r2SCAN+rVV10 predicts that an isolated slab of 8 cation layers cleaved from bulk α-Al2O3 (corundum, R-3c) along the (01-12) plane (2×2 surface cell of 97 Å² with 1 La on Al sites in the outermost cation layer, unterminated, Miller indices referred to a 4.8 × 4.8 × 13.0 Å cell) (remark: not checked against measurements) has a mean Δ bond vector, doped vs undoped, in cation layer 7 from the dopant-side face of 0.00 Å and a mean Δ bond vector, doped vs undoped, in cation layer 8 from the dopant-side face of 0.00 Å.

TASK on r2SCAN geometries gives BP (F-43m) with Be on 6.25% of the B sites (2.7×10²¹ cm⁻³) (periodic array of neutral dopants, at the undoped r2SCAN lattice, no spin-orbit coupling) (remark: not checked against measurements) a Fermi energy measured down from the top of the valence band in the dopant-free host with as many holes and a uniform neutralizing background of 0.622 eV.

r²SCAN gives Cd on Ti's site in rhombohedral BaTiO3 (space group R3m) a shortest Cd–O separation, defect charge 0 of 2.19 Å and an off-center displacement of Cd (charge state 0) of 0.12 Å.

r2SCAN+rVV10 on rescaled r2SCAN geometries gives N trapped at a vacancy of Si in TaSi2 (space group P6222) (N next to 1 Si and 2 Ta, including the vacancy's formation, N taken from NH3 with release of H2, removed Si referred to the pure element) (remark: not checked against measurements) an E_sol (no ZPE) of 3.52 eV and a ZPE-corrected solution energy (ZPE from r2SCAN) of 3.10 eV.

r2SCAN+rVV10 predicts that an unsupported (-111) nanosheet comprising 6 cationic layers of m-Hf0.5Zr0.5O2 (P21/c) (Hf and Zr in alternate planes, with 2 H2O taken up on each face, doped with 1 Si for Hf per 44 Å² cell, dopants in the outermost cation layer at the face with the higher vacuum level before doping) (remark: not checked against measurements; includes a lasting rearrangement of the host; sensitive to the arrangement of H) has a ΔE_vac(doped) − ΔE_vac(undoped), both taken as the originally higher-E_vac face minus the originally lower one of -0.30 eV.

rev-vdW-DF2 gives AlH(CH3)I on Al/Cu-terminated θ-CuAl2(101) a zero-point energy change on adsorption (ΔZPE) of 0.03 eV, a q_Bader(ads) of -0.21 e, an adsorption-induced work function change at a coverage of one adsorbate per 1.41 nm² of -0.21 eV and a maximum harmonic vibrational wavenumber of the adsorbate of 3025 1/cm.

r2SCAN+rVV10 gives a short-circuited Mo(110)/ZrO2(001)/Mo(110) capacitor with a polar Pca2_1 film (8 cation planes thick, bcc Mo strained to fit the film, abrupt single-domain model, polarization counted from cubic fluorite, with 1/2 N added for each outermost cation at its top interface, polarized away from the top interface, at the interface that the polarization points toward) (remark: not checked against measurements; the film reconstructed here) an out-of-plane separation Δz between the film's outermost cations and the electrode's terminating plane of 2.57 Å, a rumpling of the electrode's first atomic plane of 0.32 Å, a QTAIM charge per unit area on the closer half of the electrode of 0.42 e/nm², an average Bader charge of the film's outermost O atoms of -1.26 e and a maximum O–cation rumpling at the film's termination (positive for O outward) of 1.13 Å.

r2SCAN ΔSCF gives a vanadium substitutional on Ge in rutile GeO2 (space group P42/mnm) (charge +1, atom: O with 1 V at 1.85 Å and 2 Ge at 1.92 to 1.95 Å, 1.9 Å from the defect) (remark: such values missed their lab check) an initial-state contribution to the O 1s core-level shift relative to the perfect crystal of 0.81 eV.

r2SCAN on r2SCAN+rVV10 geometries predicts that an O atom (in C3H9O3Ti; bonded to C and Ti; one of 2 alike) of the adsorbed product of the step O-H* + Ti(OMe)4 → O-Ti(OMe)3* + MeOH on hydroxylated anatase TiO2 (001) facet with 4.7 singly coordinated OH groups per nm² (coverage 0.78 × 10¹⁴ cm⁻²) (remark: the real surface's full reconstruction is left out; the product may have lower forms) has a Q_Bader of O (ground state) of -1.13 e, a q_Bader(O) with the core hole (hole charge included) of -0.68 e, an increase in the adsorbate's Bader electron population with the core hole (an overestimate of the charge transfer) of 0.26 and a highest minus lowest initial-state O 1s core-level shift (CLS) among like atoms of 0.12 eV.

r²SCAN gives a Hf substitutional on Zr next to a Sc substitutional on Zr in monoclinic ZrO2 (space group P21/c) (charge -1, atom: O with 2 Zr at 2.13 to 2.24 Å, 1 Hf at 2.20 Å and 1 Sc at 2.21 Å, 2.2 Å from the defect) a QTAIM atomic charge of O in the ground state of -1.36 e and a Δq_Bader(O) relative to the pristine bulk of 0.00 e.

r2SCAN+rVV10 gives the band of the bend of CH bonded to two C and O (2 modes per cell) at the reacting site after the step O-HfCl3* + iPrOH → O-HfCl2(OiPr)* + HCl (earlier: HfCl4 binds at O-H and loses Cl as HCl) on α-cristobalite SiO2(101) slab bearing 4.9 single silanols (≡Si-OH) per square nanometer of surface (simulation cell of 1.6 nm²) (remark: such values missed their lab check in r2SCAN+rVV10; the product may have lower forms) an intensity-weighted mean harmonic frequency of 1354 1/cm and an ω_harm (D in place of H) of 1050 1/cm.

TASK predicts that an O vacancy near the interface of amorphous Al2O3 on amorphous SiO2 (1.2 Å into the amorphous Al2O3 from interface 1) (remark: one site in one model; a metastable level in HSE06; includes a wider rearrangement of the stack; an unsure charge correction; a lower structure may be missing; the same calculation in HSE06 missed its lab check) has a thermodynamic transition level ε(+2/+1) relative to the valence band maximum of amorphous Al2O3 of 4.00 eV.

rev-vdW-DF2 predicts that the band of the rock of CH3 bonded to Al and Mo (the higher in wavenumber of 2 such; one mode per cell) at the reacting site after the step AlHMe2 → AlMe2* + H* on uncovered (110) face of molybdenum (simulation cell of 1.1 nm²) (remark: not checked against measurements; the product may have lower forms) has an IR band intensity per simulation cell (electric field along the surface normal) of 6.9 km/mol.

GGA-PBEsol predicts that Sc on Ta's site at the 1/2⟨111⟩ 71° mixed dislocation in Ta (space group Im-3m) (Burgers vector 1/2⟨111⟩, line along ⟨111⟩, glide plane (110), one defect per 8.5 Å of line) has a bulk value of the shortest Sc bond length of 2.89 Å and a Löwdin charge of Sc in the bulk of 0.31 e.

r²SCAN predicts that an As vacancy with added NH near the interface of Al2O3 on cation-terminated In0.5Ga0.5As(001) (2.0 Å into the In0.5Ga0.5As from interface 1, the upper cation-terminated (001) face of In0.5Ga0.5As against Al2O3) (remark: one site in one model; includes a wider rearrangement of the stack; not checked against measurements) has an E_pass with N2 and H2 molecules, EF at midgap of In0.5Ga0.5As, negative means exothermic of -1.45 eV and a passivation reaction energy (negative if exothermic) from NH3, releasing H2 (Fermi level at mid-gap of In0.5Ga0.5As) of -0.46 eV.

r²SCAN predicts that an O atom (bonded to 3 Ga; 3.29 Å from the defect) at interstitial H (charge -1; as a hydroxyl; nearest metals Ga at 2.5 Å, Ga at 2.5 Å, Ga at 2.8 Å, Ga at 2.9 Å and Ga at 3.1 Å) in a-Ga2O3 (remark: not checked against measurements; a learned potential made the glass; metals trap two of the electrons; without the cell's charged background, about 0.2 eV higher per unit of positive charge; with the core hole its sign may differ) has an O 1s BE shift (initial state only) vs. mean O BE of the defect-free film of -0.29 eV and an initial-state O 1s core-level shift (CLS) from the same atom's binding energy in the pristine structure of -0.07 eV.

r2SCAN+rVV10 on r2SCAN geometries gives an additional iridium atom in an amorphous SiOCN matrix containing 11% hydrogen (q = -1, midgap Fermi level, mean over the most stable site in each supercell) (remark: not checked against measurements; the glass is a bond-switching model) a solution energy referenced to bulk Ir of 2.93 eV and a solution energy (atomic Ir reference) of -4.65 eV.

r²SCAN gives an Y substitutional on Al next to interstitial H in corundum (Al2O3) (charge -1, atom: O with 3 Al at 1.82 to 1.93 Å and 1 Y at 2.10 Å, 2.1 Å from the defect) a QTAIM atomic charge of O in the ground state of -1.61 e and a Δq_Bader(O) relative to the pristine bulk of 0.06 e.

RPBE gives V2AlC (space group P63/mmc) (Mn+1AXn (MAX) phase, pulled along [2-1-10], remaining stress components fully relaxed) (remark: past the first instability in r2SCAN) a true stress at 20% tensile strain of 29.6 GPa, a true stress at 22.5% tensile strain of 30.7 GPa, a true stress at 24.1% tensile strain of 30.8 GPa, a true stress at 25% tensile strain of 30.8 GPa, a true stress at 26.2% tensile strain of 30.4 GPa and a true stress at 27.5% tensile strain of 29.1 GPa.

r2SCAN+rVV10 gives one Kr atom in InGaZnO4 (amorphous) (at one cell's bottleneck, in a ring of 3 Ga, 2 In, 1 Zn and 6 O atoms, centred 0.95 Å from the nearest atom of the undisturbed glass, closest contact Kr to Zn 2.45 Å) (remark: not checked against measurements; a learned potential made the glass; bonds of the glass change; one of the path's saddles is unconfirmed, so the barrier may be too low; a lower path may be missing; the energy may include a settling of the glass) an energy barrier for diffusion along the easiest path through the glass (highest point minus lowest-energy site) of 2.65 eV.

r2SCAN with semicore states gives a Ga atom (bonded to 4 O at 1.78 to 1.95 Å) in amorphous InGaZnO_x (In/Ga/Zn molar ratio 1/3/6) (sample 6, generated by quenching, no defect introduced) (remark: such values missed their lab check; a learned potential made the glass) a C_Q(⁷¹Ga) of -32.6 MHz.

r2SCAN+rVV10 gives the ligand transfer F* + AlH(CH3)2 → H* + AlF(CH3)2, which hands H to a top Al atom (originally bonded to 4 F and 2 O) on a-AlOF (cell area 1.39 nm²) (remark: one site of one small amorphous model; the ligand ends on another atom; the starting site has a lower form) a d(H-Al) in the product for the intended bond of 2.64 Å.

r2SCAN-D4/SMD//B3LYP-D4 with no outer waters gives the aqueous conversion of [Cu(C5H10NO2S)(H2O)2] (distorted tetrahedral, singlet, ligand bound by 1 amine N and 1 thioether S) to [Cu(C5H10NO2S)(H2O)] (tetrahedral, singlet, ligand bound by 1 amine N, 1 carboxyl O and 1 thioether S) (balanced by liquid water; ligand, in any protonation state: L-methioninate) (remark: not checked against measurements) a ΔG°(25 °C) of -4.3 kJ mol⁻¹.

r2SCAN+rVV10//rev-vdW-DF2 gives atomically adsorbed tantalum on F-covered Al3Ta(110) (Al-terminated, initial F coverage 8.6 per nm²) (A = 1.4 nm²) (remark: the same calculation in rev-vdW-DF2 missed its lab check on clean surfaces; the surface itself rearranges) a formation energy with solid elemental Ta as reference of 1.79 eV and a ΔE_ads relative to the clean surface (positive = weaker adsorption) of -0.62 eV.